| crystal | space group | theory | remark | result |
|---|---|---|---|---|
| BeCd2ZnTe4 | R3m | DFT-r2SCAN | - | harmonic average of the effective mass of holes over crystal directions 0.277 mₑ |
| ordered In0.2Al0.8P0.6As0.4 | I-4m2, No. 119 | mBEEF | doubtful | harmonic average of the effective mass of holes over crystal directions 0.361 mₑ |
| BaZrWO6 | P312 | DFT (LDA) | - | harmonic average of the effective mass of holes over crystal directions 1.138 mₑ |
| Zn4STe3 | I-42m | r²SCAN+D4+SOC | - | harmonic average of the effective mass of holes over crystal directions 0.242 mₑ |
| Cd6MgO7 | Imm2, No. 44 | r²SCAN+D4 | - | harmonic average of the effective mass of holes over crystal directions 0.337 mₑ |
| MoNaLiSe4 | I-4, No. 82 | r²SCAN+D3(BJ) | doubtful: it relaxed to a cell whose proportions differ from the given one's by over 8% | harmonic average of the effective mass of holes over crystal directions 1.732 mₑ |
| In2NaCl3 | Immm, No. 71 | DFT (LDA) | - | harmonic average of the effective mass of holes over crystal directions 0.626 mₑ |
| In2Ga2STe3 | P3m1 | r²SCAN+D4 | - | harmonic average of the effective mass of holes over crystal directions 0.221 mₑ |
| In2BAl2N5 | R3m, No. 160 | DFT-r2SCAN | - | harmonic average of the effective mass of holes over crystal directions 0.589 mₑ |
| Sc2SrSe4 | Fd-3m, No. 227 | DFT-PBEsol | doubtful | harmonic average of the effective mass of holes over crystal directions 1.017 mₑ |
| ordered In0.5Ga0.5Te0.25Se0.5S0.25 | Cm, No. 8 | r²SCAN+rVV10 | - | harmonic average of the effective mass of holes over crystal directions 0.348 mₑ; ΔH_mix relative to In4TeSe2S (Cm) and Ga4TeSe2S (Cm) 12.68 meV/atom |
| ordered GaTe0.25S0.75 | P3m1, No. 156 | r²SCAN+D3(BJ) | - | harmonic average of the effective mass of holes over crystal directions 0.265 mₑ |
| TaLaCa2O6 | C2/m, No. 12 | DFT-r2SCAN | - | harmonic average of the effective mass of holes over crystal directions 2.273 mₑ |
| ordered SbSe0.5S1.5 | Cm, No. 8 | r²SCAN+D3(BJ) | - | harmonic average of the effective mass of holes over crystal directions 0.450 mₑ; largest normal-mode wavenumber at the simulation cell's Brillouin-zone center 376.8 1/cm; ΔH_mix relative to SbSe2 (C2/m) and SbS2 (C2/m) -4.652 meV/atom |
| Ba2ScTaO6 | P4/mmm | r²SCAN+D3(BJ)-ATM | doubtful | harmonic average of the effective mass of holes over crystal directions 0.838 mₑ |
| SnSi5C6 | P3m1, No. 156 | DFT (LDA) | - | harmonic average of the effective mass of holes over crystal directions 0.623 mₑ |